{"compound": "C adatom on Mo(110)", "method": "r2SCAN+rVV10", "remark": "not checked against measurements", "adatom adsorption energy, E_ads = E(slab+atom) − E(slab) − E(atom) [eV]": -7.905}
{"compound": "lone molybdenum atom on ruthenium (0001) carrying 25% of a monolayer of oxygen", "method": "r2SCAN+rVV10", "remark": "this method missed its lab check on metal adatoms; the adatom is metastable, as it's lower once it enters or rearranges the surface; the slab's magnetism may be an artefact; the added element's arrangement is assumed", "adatom adsorption energy, E_ads = E(slab+atom) − E(slab) − E(atom) [eV]": -5.187}
{"compound": "a single Co adatom on Co(0001) with Ag in a quarter of its top layer", "method": "r2SCAN+rVV10", "remark": "this method missed its lab check on metal adatoms; the added element's arrangement is assumed", "adatom adsorption energy, E_ads = E(slab+atom) − E(slab) − E(atom) [eV]": -4.323}
{"compound": "a single Mo adatom on Cu(100)", "method": "r2SCAN+rVV10", "remark": "this method missed its lab check on metal adatoms", "adatom adsorption energy, E_ads = E(slab+atom) − E(slab) − E(atom) [eV]": -2.670}
{"compound": "Mo adatom on Os(0001)", "method": "r2SCAN+rVV10", "remark": "this method missed its lab check on metal adatoms", "adatom adsorption energy, E_ads = E(slab+atom) − E(slab) − E(atom) [eV]": -5.244}
{"compound": "single Ru adatom on clean TiN(100)", "method": "rev-vdW-DF2", "remark": "the same calculation in r2SCAN+rVV10 missed its lab check on metal adatoms", "adatom adsorption energy, E_ads = E(slab+atom) − E(slab) − E(atom) [eV]": -4.226}
{"compound": "single Ir atom adsorbed on the W(110) surface at a biaxial tensile strain of 3%", "method": "RPBE", "remark": "the same calculation in r2SCAN+rVV10 missed its lab check on metal adatoms", "adatom adsorption energy, E_ads = E(slab+atom) − E(slab) − E(atom) [eV]": -7.126}
{"compound": "isolated Cl adatom on single-layer WSe2", "method": "rev-vdW-DF2", "remark": "not checked against measurements", "adatom adsorption energy, E_ads = E(slab+atom) − E(slab) − E(atom) [eV]": -1.120}
{"compound": "H adatom on Al(111)", "method": "DFT-PBEsol", "remark": "not checked against measurements", "adatom adsorption energy, E_ads = E(slab+atom) − E(slab) − E(atom) [eV]": -2.212}
{"compound": "a single Mn adatom on Si(100)-(2×1), with one Cl on each dimer atom", "method": "r2SCAN+rVV10", "remark": "this method missed its lab check on metal adatoms; the adatom is metastable, as it's lower once it enters or rearranges the surface; may depend on the cell and k-mesh", "adatom adsorption energy, E_ads = E(slab+atom) − E(slab) − E(atom) [eV]": -1.647}
{"compound": "Mo adatom on Ti(0001)", "method": "DFT-PBEsol", "remark": "the same calculation in r2SCAN+rVV10 missed its lab check on metal adatoms; the program warned about an electronic state; functionals disagree on its spin", "adatom adsorption energy, E_ads = E(slab+atom) − E(slab) − E(atom) [eV]": -5.591}
{"compound": "single aluminum adatom on the clean (001) face of tetragonal W2N isostructural with β-Mo2N", "method": "rev-vdW-DF2", "remark": "the same calculation in r2SCAN+rVV10 missed its lab check on metal adatoms; the surface is metastable, as it has a lower form", "adatom adsorption energy, E_ads = E(slab+atom) − E(slab) − E(atom) [eV]": -4.098}
{"compound": "isolated Nb adatom on single-layer MoS2", "method": "DFT-PBEsol", "remark": "the same calculation in r2SCAN+rVV10 missed its lab check on metal adatoms", "adatom adsorption energy, E_ads = E(slab+atom) − E(slab) − E(atom) [eV]": -3.194}
{"compound": "single Co adatom on bare α-quartz SiO2(0001), closed by siloxane bridges", "method": "HSE06+D3(BJ)//r2SCAN+rVV10", "remark": "the same calculation in r2SCAN+rVV10 missed its lab check on metal adatoms", "adatom adsorption energy, E_ads = E(slab+atom) − E(slab) − E(atom) [eV]": -0.193}
{"compound": "single adsorbed Ir atom on Ir(111) surface-alloyed with Cr to 25% of the top layer", "method": "RPBE", "remark": "the same calculation in r2SCAN+rVV10 missed its lab check on metal adatoms; the added element's arrangement is assumed", "adatom adsorption energy, E_ads = E(slab+atom) − E(slab) − E(atom) [eV]": -5.176}
{"compound": "a single Au adatom on bare NiSi(010), in the setting Pnma, whose b is the shortest axis", "method": "r2SCAN+rVV10", "remark": "this method missed its lab check on metal adatoms; the thin slab distorts; the surface is metastable, as it has a lower form", "adatom adsorption energy, E_ads = E(slab+atom) − E(slab) − E(atom) [eV]": -4.079}